{"formula": "isolated neutral P–I diatomic system", "case": "lowest electronic state obtained, classical binary collision, repulsive part of the potential only, energy in the centre-of-mass frame", "xc": "scalar-relativistic Hartree-Fock", "remark": "not checked against measurements", "momentum-transfer cross section (at 100 eV) [Å²]": 4.61, "momentum-transfer cross section (at 300 eV) [Å²]": 2.65, "momentum-transfer cross section (at 1000 eV) [Å²]": 1.33, "momentum-transfer cross section (at 3000 eV) [Å²]": 0.630}